Simulation summary

Compound, Symmetry, Case, Method, Remark, Result
monoclinic AgAsO2(001), "C2, #5", -, r2SCAN, -, ionization potential 5.24 eV
triclinic Pb2S5, "P1, #1", -, a search for surface states (r²SCAN+rVV10), "a learned potential puts a cut that couldn't be used 0.06 J/m² lower; a narrow gap among heavy atoms, without spin-orbit coupling", theoretical total extent of surface states into the band gap 0.77 eV
tetragonal SrHfO3(001), "I4/mcm, #140", -, r2SCAN, -, surface energy 1.34 J m-2
murdochite-type Ni6MnO8, Fm-3m, "(100) surface, on: cation, u: Mn 4", r²SCAN+U with 4 eV on Mn, -, adsorption energy E_ads of NH3 on a surface metal or metalloid cation -0.96 eV